{"formula": "orthorhombic PdSe2(001)/orthorhombic SrN6(001)", "xc": "r2SCAN+rVV10", "W_sep [J/m^2]": 0.23, "shortest interatomic distance across the interface [Å]": 2.97, "interface dipole potential step ΔV [eV]": -0.15}
{"formula": "1L PtS2/Pd(100)", "xc": "r2SCAN+rVV10 with HSE06 band edges", "remark": "this method failed a lab check: a barrier's change between two contacts, against spectra", "n-type barrier height [eV]": 1.222, "p-type barrier height [eV]": 1.428}